{"formula": "amorphous SiOₓ with x = 1.5 (modelled as Si44O66)", "case": "reaction Si-O + HF → Si-F + H-O of one molecule with one Si-O bond, at one 1.63 Å bond picked as typical, with the attacked Si bonded to 3 O and 1 Si, and the leaving O to 2 Si at an angle of 146° to the bond", "xc": "r²SCAN on r²SCAN+rVV10 geometries", "remark": "the same calculation in r2SCAN+rVV10 missed its lab check on reaction energies; the glass is a bond-switching model", "ΔEr with respect to the isolated gas molecule and the empty glass host (exothermic if < 0) [eV]": 0.26}
{"formula": "cubic indium oxide", "case": "C2-symmetric In site", "xc": "GGA-PBEsol", "separation between the indium atom and each of its 2 nearest oxygen atoms [angstrom]": 2.14, "force constant k of the In–O stretch (2 nearest O atoms) [eV/Å²]": 5.8, "interatomic distance r(In–O) to the 3rd through 4th closest O atoms [angstrom]": 2.21, "In–O bond-stretching force constant k (3rd–4th closest O atoms) [eV/Å²]": 3.5, "d(In–O) for the 5th–6th nearest O atoms [angstrom]": 2.23, "bond-stretching force constant k between In and its 5th through 6th closest O atoms [eV/Å²]": 3.3}